DFT results

Calculations on the (10-10) face of YAu4Zn3 in R-3m, No. 166 (5.1-Å-thick slab) with N12 yield a work function Φ of 3.83 eV.

With r2SCAN, we obtain for the (100) surface of Pt3Au2Cu4 in C2/m (8.0 Å film) a work function Φ of 4.85 eV.

Calculations on the (001) face of GdP5 in P21/m, No. 11 (10.4-Å-thick slab) with HSE06 (remark: doubtful: the cell's symmetry or starting geometry may have kept it from a lower structure) yield a work function Φ of 3.71 eV.

With MS-B86bl, we obtain for the (110) surface of Mg2RhAu in P4/mmm (13.7 Å film) a work function Φ of 4.25 eV.

With PBEsol, we obtain for the (010) face of PtNi2Ag3O6 in C2/m, No. 12 (4.5-Å-thick slab) a work function Φ of 4.94 eV.

Calculations on the (100) face of Ca2Pt2Pd2P3 in I-4m2, No. 119 (4.1-Å-thick slab) with r2SCAN yield a work function Φ of 4.22 eV.

With MS-B86bl, we obtain for the (0001) face of AgCu8 in R-3, No. 148 (12.5-Å-thick slab) a work function Φ of 4.58 eV.

Calculations on the (100) face of MgTi2Pt2 in P4/mbm, No. 127 (11.3-Å-thick slab) with r2SCAN yield a work function Φ of 4.07 eV.

Calculations on a free-standing 2D crystal of HfTiSSe3 in Pm, No. 6 (3 monolayers) with N12 (remark: doubtful) yield a work function Φ of 5.25 eV.

With rev-vdW-DF2, we obtain for the (11-20) surface of MoRuGe in P-6m2 (6.3 Å film) a work function Φ of 4.80 eV.

Calculations on the (100) face of SrMg2InSn in I4mm, No. 107 (11.7-Å-thick slab) with r2SCAN (remark: doubtful: the k-mesh, or the interpolation on it, may be too coarse) yield a work function Φ of 3.62 eV.

With r2SCAN, we obtain for the (11-20) face of K4PdAs2 in R-3m, No. 166 (8.3-Å-thick slab) a work function Φ of 2.75 eV.

Calculations on a free-standing 2D crystal of Zr2PS2 in R-3m, No. 166 (2 monolayers) with rVV10 yield a work function Φ of 5.59 eV.

Calculations on the (001) face of Zr6NO2 in Pnnm, No. 58 (19.4-Å-thick slab) with LDA yield a work function Φ of 2.53 eV.

Calculations on the (10-10) face of YPd2Si in P63/mmc, No. 194 (11.0-Å-thick slab) with AM05 yield a work function Φ of 3.06 eV.

With HSE06, we obtain for the (100) face of Hf4VN4 in I4/m, No. 87 (13.8-Å-thick slab) a work function Φ of 2.48 eV.

With HSE06, we obtain for the (001) face of YNiAl3 in Pnma, No. 62 (10.6-Å-thick slab) a work function Φ of 2.91 eV.

With vdW-DF3-opt2, we obtain for the (100) face of Zr2NiCu in P21/m, No. 11 (9.9-Å-thick slab) a work function Φ of 4.08 eV.

With r²SCAN+rVV10, we obtain for the (111) face of PdZn3 in Pm-3m, No. 221 (6.6-Å-thick slab) a work function Φ of 4.81 eV.

Calculations on the (11-20) face of Co3Pt2NiSi3 in P3m1, No. 156 (3.8-Å-thick slab) with PBEsol yield a work function Φ of 5.07 eV.

Calculations on the (110) face of Ti2TaZn in P4/mmm, No. 123 (6.8-Å-thick slab) with r2SCAN (remark: doubtful: the cells may differ in a second way, such as a distortion that only some of them made, so their differences needn't come from the stated change) yield a work function Φ of 4.45 eV.

Calculations on the (10-10) face of W6Ag in R-3, No. 148 (10.3-Å-thick slab) with HSE06 yield a work function Φ of 4.76 eV.

Calculations on the (001) face of SrGa2Al in Pnma, No. 62 (11.4-Å-thick slab) with PBEsol yield a work function Φ of 3.58 eV.

Calculations on a (0001)-oriented film of Ni2Sn3 (ca. 11 Å thick, outermost nickel exchanged for gold) with PBEsol yield a work function Φ of 4.34 eV.

With v2-sregTM, we obtain for the (110) face of Ba2IrO6 in Fm-3m, No. 225 (8.6-Å-thick slab) a work function Φ of 5.31 eV.

Calculations on a (010)-oriented film of Co5NiGa6 (thickness ≈ 12 Å, indexed as {110} in the underlying cubic cell) with r2SCAN (remark: doubtful) yield a work function Φ of 4.72 eV.

Calculations on the (100) face of Y2ScIn2 in P4/mbm, No. 127 (7.8-Å-thick slab) with PBEsol yield a work function Φ of 3.39 eV.

Calculations on the (100) face of CaCo2Si2 in I4/mmm, No. 139 (7.7-Å-thick slab) with PBEsol yield a work function Φ of 4.15 eV.

With PBEsol, we obtain for the (110) face of Ta4Rh in I4/m, No. 87 (10.1-Å-thick slab) a work function Φ of 4.13 eV.

Calculations on a (100)-oriented film of LaZnAs2 (roughly 8 angstroms thick, using the ordered phase's crystallographic axes, outermost zinc atoms replaced by silver) with PBEsol yield a work function Φ of 3.72 eV.

With PBEsol, we obtain for a (100)-oriented film of Fe2CoPdNi2 (roughly 11 angstroms thick, using the ordered phase's crystallographic axes, outermost nickel atoms replaced by iridium) a work function Φ of 4.84 eV.

With r2SCAN, we obtain for the (11-20) face of SrRhAs in P63/mmc, No. 194 (4.2-Å-thick slab) a work function Φ of 3.34 eV.